Calculated properties

crystal  space group  system  method  remark  result
the aqueous cleavage of the Si-H bond of SiH(OH)2-H by F⁻  -  3 further explicit waters, etchant at 1 mol/L, associative path  ωB97M-V/SMD//B3LYP-D4  this method missed its lab check  gas-phase ΔEel part of the activation Gibbs energy at 25 °C -63.3 kJ mol⁻¹; continuum solvation component of the Gibbs free energy barrier at 25 °C 73.0 kJ mol⁻¹; zero-point correction to the Gibbs free energy barrier at 25 °C 6.0 kJ mol⁻¹; thermal correction to ΔH‡ at 25 °C (ZPE not included) -7.3 kJ mol⁻¹; entropy correction (-TΔS) to the Gibbs activation energy at 25 °C 65.6 kJ mol⁻¹
hafnon (hafnium silicate)  -  F incorporated on the O sublattice complexed with B incorporated on the Si sublattice, minimum-energy configuration at every charge state  r2SCAN  the pair may not be bound; not checked against measurements  relaxation volume for q = -2, EF at the VBM 0.7 Å^3; relaxation volume for q = -2, EF at the CBM -7.3 Å^3; slope of defect formation energy vs. (001) biaxial tensile strain, charge state -2, Fermi level at VBM 57 meV/%; rate of change of the formation energy with uniaxial-stress tensile strain along [100], q = -2, Fermi energy at the valence band edge, lowest value over orientations 8 meV/%; formation energy change per unit tensile strain under [100] uniaxial stress, highest value over orientations, q = -2, EF at the valence band maximum 46 meV/%
[In(C2HO4)(H2O)5]²⁺ = [In(C2O4)(H2O)4]⁺ + H2O + H⁺ (aqueous)  -  ligand, in any protonation state: oxalate  PBE0-D3(BJ)/SMD//B3LYP-D4 with no outer waters and a literature proton hydration energy  the same calculation in ωB97M-V/SMD missed its lab check; the method's mean absolute error on like measurements is 4.1 log units  acid dissociation constant (pKa) at 25 °C -4.2
Ta(NtBu)(NEt2)3 adsorbed on bare Ti(0001)  -  coverage 0.64 × 10¹⁴ cm⁻², molecular state  r2SCAN+rVV10  the slab's magnetism is unchecked; the slab's magnetism is probably much exaggerated; at best metastable, as a reacted form is lower in r2SCAN+rVV10  minimum Ta-Ti distance between adsorbate Ta and surface Ti 2.81 angstrom; minimum C-Ti distance between adsorbate C and surface Ti 2.55 angstrom; minimum N-Ti distance between adsorbate N and surface Ti 2.06 angstrom; minimum H-Ti distance between adsorbate H and surface Ti 2.02 angstrom; largest change in Ta–N bond distance upon adsorption 0.347 angstrom; largest change in C–H bond distance upon adsorption 0.114 angstrom
clean Au(111)  -  ordered monolayer of the carboxylic acid C12H24O3 (R-COOH → RCOO* + ½ H2, R = 11-hydroxyundecyl), coverage 3.92 molecules nm⁻², 2 per surface cell  r2SCAN+rVV10 on rev-vdW-DF2 geometries  not checked against measurements; without the herringbone reconstruction  monolayer formation energy per molecule from the uncoated substrate and the vapor (negative values favorable) -0.86 eV; work function of the unfunctionalized surface 5.30 eV
an N vacancy with added F near the interface of SiO2 on GaN(1-100)  -  0.5 Å into the GaN from interface 1  HSE06  one site in one model; this method missed its lab check  isotropic Ga-69 hyperfine coupling constant of the atom with the largest spin density, charge state +1 1178.2 MHz
amorphous InZnO_x (In/Zn = 1/1)  -  In atom (with a share of the trapped electrons; neighbours O at 2.19, 2.23, 2.25, 2.36 and 2.62 Å; nearest metal Zn at 2.95 Å; 1.92 Å from the defect) at an O vacancy (charge 0; the missing O was bonded to 1 In and 3 Zn; nearest metals In at 1.9 Å, Zn at 2.0 Å, Zn at 2.3 Å, Zn at 2.4 Å and In at 2.9 Å)  r2SCAN ΔSCF  not checked against measurements; a learned potential made the glass; it may ionize in a larger cell  ΔBE(In 3d) relative to the In mean in the defect-free film -0.51 eV
gaseous BFCl2  -  name: dichlorofluoroborane  G0W0@ωB97X-D3(BJ)//ωB97X-D3(BJ)  -  binding energy of occupied level 7 counted down from the HOMO, degenerate levels counted once 17.4 eV; binding energy of occupied level 8 counted down from the HOMO, degenerate levels counted once 17.8 eV; binding energy of occupied level 9 counted down from the HOMO, degenerate levels counted once 20.0 eV
clean InSb(110)  -  neutral Si atom on Sb's site, 1.80 nm² cell  r2SCAN+rVV10  -  Bader charge of the Si atom in the top atomic layer -0.37 e; Bader charge of the Si atom in the second atomic layer -0.41 e; third-layer Si Bader charge -0.40 e; q_Bader(Si), fourth atomic layer -0.39 e; Bader charge of the Si atom in the sixth atomic layer -0.39 e
W(CH3)6 adsorbed on Si-terminated tetragonal WSi2(112) precovered with 3.2 N(CH3)2 per nm²  -  1.24 nm² cell  r2SCAN+rVV10//rev-vdW-DF2  the same calculation in rev-vdW-DF2 missed its lab check on clean surfaces  adsorption energy (negative values indicate binding) -0.66 eV; ΔE_ads relative to the clean surface (positive = weaker adsorption) -0.05 eV
vapor-phase ligand metathesis of TaH2Br3 with AlH3 giving TaH3Br2 and AlH2Br  -  -  ωB97M-V//ωB97X-D3(BJ)  -  Eckart tunnelling factor κ at 100 °C for the highest TS 1; Eckart tunnelling factor κ at 200 °C for the highest TS 1; Eckart tunnelling factor κ at 300 °C for the highest TS 1; Eckart tunnelling factor κ at 400 °C for the highest TS 1
low-cristobalite SiO2(101) (single-silanol coverage: 4.9 nm⁻²)  -  band of the Mo-O stretch of O bonded to Mo and Si (mixed with the Si-O stretch of O bonded to Mo and Si; one mode per cell) at the reacting site before the step O-MoCl4* + AlMe3 → O-MoMeCl3* + AlMe2Cl (earlier: MoCl5 binds at O-H and loses Cl as HCl), supercell cross-section 1.6 nm²  rev-vdW-DF2  not checked against measurements  IR intensity per cell with the field normal to the surface 350 km/mol
Y-doped antipolar orthorhombic Pbca HfO2 with 12.5% Y on the cation sites and 3.12% charge-compensating O vacancies on the O sites  -  Hf28Y4O62 SQS supercell, one configuration, matched to the polar phase's (111) plane at +2% biaxial strain, own lowest-energy orientation  HSE06 on r2SCAN+rVV10 geometries  not checked against measurements  highest occupied electronic level measured from that of the polar Pca2_1 film, with energies lined up at the anions -0.09 eV; conduction band edge relative to that of the polar Pca21 film, with levels aligned at the anions 0.17 eV
La + Re system (two neutral atoms in free space)  -  lowest-energy spin-unrestricted solution found  scalar-relativistic r2SCAN  -  expectation value of the total spin-squared operator S² at r = 0.9 Å 2.00; expectation value of the total spin-squared operator S² at r = 1 Å 0.14; expectation value of the total spin-squared operator S² at r = 1.1 Å 0.00; expectation value of the total spin-squared operator S² at r = 1.2 Å 0.00; expectation value of the total spin-squared operator S² at r = 1.3 Å 0.00; expectation value of the total spin-squared operator S² at r = 1.4 Å 0.00
a single Ru adatom on bare InAs(110)  -  -  rev-vdW-DF2  the same calculation in r2SCAN+rVV10 missed its lab check on barriers; the adatom is metastable, as it's lower once it enters or rearranges the surface; it may sink or react before it hops; functionals disagree on its spin  hopping barrier along the easiest diffusion direction 0.876 eV
monoclinic hafnium oxide  P21/c  interstitial N atom complexed with Ta incorporated on the Hf sublattice, charge +1, spin 1/2, about C1 symmetry, nucleus: Hf with 6 O at 2.03 to 2.24 Å and 1 N at 2.20 Å, 2.2 Å from the atom with the most spin  r2SCAN on HSE06 geometries  hardly checked against measurements for such a metal; this charge is never the stable one; the isotropic part lacks core polarization  ¹⁷⁷Hf Fermi contact hyperfine interaction 4.86 MHz; axial part (A∥ − A_iso)/2 of the ¹⁷⁷Hf hyperfine tensor 1.28 MHz